Calculated properties

Compound, System, Functional, Remark, Peak cross-section of the O K-edge absorption (1st of 4 peaks) [Mb], Peak cross-section of the O K-edge absorption (2nd of 4 peaks) [Mb], Peak cross-section of the O K-edge absorption (3rd of 4 peaks) [Mb], Peak cross-section of the O K-edge absorption (4th of 4 peaks) [Mb]
amorphous InGaZnO4, "O atom (neighbours Ga at 1.86 Å (which has 4 O), Zn at 1.91 Å (4 O), Zn at 2.10 Å (5 O), Ga at 2.29 Å (5 O); 2.37 Å from the defect) at an O vacancy (charge +2; the missing O was bonded to 2 In, 1 Ga and 1 Zn; nearest metals Ga at 2.2 Å, Zn at 2.4 Å, In at 2.4 Å, In at 3.0 Å and Zn at 3.4 Å), broadening width 1 eV, energies corrected to reproduce the experimental peak in ZnO", r2SCAN with half a core hole, not checked against measurements; a learned potential made the glass, 1.25, 0.73, 0.83, 0.53